1. Zr3TiO8 (I-42m): r2SCAN meta-GGA conduction-band density-of-states effective mass 6.3 m0, effective density of states at the conduction band edge at 300 K 4e+20 cm^-3, splitting between the lowest and second-lowest conduction bands 0.15 eV, mh* 2.3 m0, hole DOS mass mdh 3.8 m0, 300 K effective density of valence-band states NV 1.9e+20 cm^-3
2. monoclinic barium strontium chromium oxide (BaSr2Cr2O8) (C2, no. 5): r2SCAN+U conduction-band density-of-states effective mass 10 m0, effective density of states at the conduction band edge at 300 K 8.1e+20 cm^-3, energy offset of the next same-spin conduction band 0.00 eV, opposite-spin CB edge relative to the overall CB minimum 0.87 eV, mh* 6.2 m0, hole DOS mass mdh 5.4 m0
3. Rb2NaUS4 (P2/m): r2SCAN+rVV10 conduction-band density-of-states effective mass 17 m0, effective density of states at the conduction band edge at 300 K 1.8e+21 cm^-3, energy offset of the next same-spin conduction band 0.00 eV, hole DOS mass mdh 28 m0, 300 K effective density of valence-band states NV 3.8e+21 cm^-3, energy separation to the next valence band of the same spin 0.24 eV
4. monoclinic C4H4N6S2 (C2/c, no. 15): r2SCAN+rVV10 conduction-band density-of-states effective mass 14 m0, effective density of states at the conduction band edge at 300 K 1.3e+21 cm^-3, splitting between the lowest and second-lowest conduction bands 0.00 eV, mh* 14 m0, hole DOS mass mdh 15 m0, 300 K effective density of valence-band states NV 1.5e+21 cm^-3
5. AuIn2PuO8 (C2/m): r2SCAN meta-GGA conduction-band density-of-states effective mass 7.6 m0, effective density of states at the conduction band edge at 300 K 5.3e+20 cm^-3, energy offset of the next same-spin conduction band 0.08 eV, mh* 3.6 m0, hole DOS mass mdh 5.6 m0, 300 K effective density of valence-band states NV 3.3e+20 cm^-3
6. Rb2SnI6 (Fm-3m): r2SCAN+rVV10 conduction-band density-of-states effective mass 0.20 m0, effective density of states at the conduction band edge at 300 K 2.2e+18 cm^-3, splitting between the lowest and second-lowest conduction bands 3.96 eV, mh* 1.1 m0, hole DOS mass mdh 4.4 m0, 300 K effective density of valence-band states NV 2.3e+20 cm^-3
7. Zn3SbI3 (Pm): r2SCAN+rVV10 conduction-band density-of-states effective mass 0.23 m0, effective density of states at the conduction band edge at 300 K 2.7e+18 cm^-3, splitting between the lowest and second-lowest conduction bands 0.20 eV, mh* 0.33 m0, hole DOS mass mdh 0.69 m0, 300 K effective density of valence-band states NV 1.4e+19 cm^-3
8. monoclinic barium silver zirconium fluoride (BaAg2ZrF8) (P2/m, no. 10): r2SCAN meta-GGA conduction-band density-of-states effective mass 0.62 m0, effective density of states at the conduction band edge at 300 K 1.2e+19 cm^-3, splitting between the lowest and second-lowest conduction bands 1.19 eV, mh* 7.7 m0, hole DOS mass mdh 13 m0, 300 K effective density of valence-band states NV 1.2e+21 cm^-3